| Compound | Symmetry | System | Functional | Remark | Result |
|---|---|---|---|---|---|
| wurtzite BeO | P63mc | Ru migration by the interstitial mechanism, path: the lowest for long-range travel within one plane, charge +1 | HSE06 | a rival form or path lies close; not checked against measurements | migration volume (positive if pressure raises the barrier) -0.8 Å3 |
| cubic InP | F$\bar{4}$3m, cubic | vacancy-mediated As diffusion on the P sublattice, path: the lowest for long-range travel, charge -1 | HSE06 | a rival form or path lies close; the same calculation in r2SCAN missed its lab check | migration volume (positive if pressure raises the barrier) 7.1 Å3; strain derivative of the migration barrier for biaxial strain in the (001) plane (tensile positive), minimum over orientations -127 meV/%; rate of change of the diffusion barrier with equibiaxial tensile strain in the (001) plane, highest value over orientations 115 meV/%; min. dE_m/dε over orientations (uniaxial stress ∥ [110], tensile ε > 0) -101 meV/%; largest (most positive) strain coefficient of the migration energy among orientations, under uniaxial tension along [110] 97 meV/% |
| rhombohedral LaAlO3 | R-3c | Zn migration by the interstitial mechanism, path: the lowest for long-range travel, charge +2 | HSE06 | rough, as the host's stress is far from linear; not checked against measurements | migration volume (positive if pressure raises the barrier) 3.5 Å3; biaxial strain sensitivity of the activation energy for migration, (001) plane, tension positive -228 meV/%; min. dE_m/dε over orientations (uniaxial stress ∥ [100], tensile ε > 0) -330 meV/%; largest (most positive) strain coefficient of the migration energy among orientations, under uniaxial tension along [100] 90 meV/% |
| cubic Sc2O3 | Ia-3 | Ti migration by the vacancy mechanism, path: the lowest for long-range travel, on Sc's site, paired with a vacancy of Sc, charge -2 | HSE06 | a rival form or path lies close; not checked against measurements | migration volume (positive if pressure raises the barrier) 6.4 Å3; strain derivative of the migration barrier for biaxial strain in the (001) plane (tensile positive), minimum over orientations -288 meV/%; rate of change of the diffusion barrier with equibiaxial tensile strain in the (001) plane, highest value over orientations 30 meV/%; min. dE_m/dε over orientations (uniaxial stress ∥ [110], tensile ε > 0) -162 meV/%; largest (most positive) strain coefficient of the migration energy among orientations, under uniaxial tension along [110] 48 meV/% |